Simulation summary

When tetragonal SrPdGe3 (No. 107) is calculated with DFT (LDA), the density of states within about 0.2 eV of the Fermi level is 0.354 states/eV per atom. When TiCuZn (P4mm) is calculated with DFT-PBEsol, the elastic constant C33 is 161.6 GPa, the elastic constant C44 is 92.61 GPa, the Drude plasma energy (mean over directions) is 5.628 eV, the Drude plasma energy (in the basal plane) is 6.118 eV, the Drude plasma energy (along c) is 4.491 eV and the resistivity times mean free path, ρλ (mean over directions) is 7.189 10⁻¹⁶ Ω m². When monoclinic In6P4SbAs (No. 8) is calculated with GFN1-xTB (tight binding), the lowest optical phonon at the zone centre (negative if imaginary) is -27.83 cm⁻¹. We ran r²SCAN+D3(BJ) on trigonal Zr2SnS3Se3 (No. 156) and found that its volume is 24 Å³/atom. We ran DFT-PBEsol on rhombohedral ordered MgIn1.5Ga0.5O4 (No. 166) (biaxial ε∥ = -3.6%, (11-20) plane) and found that its volume is 12 Å³/atom. When tetragonal Ba3In2O6 (No. 139) (+1% uniaxial strain parallel to [110]) is calculated with r²SCAN50, the calculated smallest direct gap is 5.713 eV. We ran DFT-PBEsol on tetragonal SrCuF4 (No. 140) and found that its largest spin moment on one atom is 0.709 μB. We ran OFR2 on LiGePSe (R3m) (remark: doubtful: the gap is so narrow that the bands may be inverted) and found that its mean electron mass is 0.10 m_e.